We ran RPBE on a near-interface Si dangling bond with three Si back-bonds at HfO₂/Si(001) (0.6 Å into the Si from interface 1, the upper (001) face of Si against HfO2, total charge 0, reaction: Si-F + H2O → Si-OH + HF) (remark: one path at one site in one model; the bonds that change differ from those named; an end point may not be fully relaxed; not checked against measurements) and found that its energy barrier from the initial state to the transition state is 0.70 eV.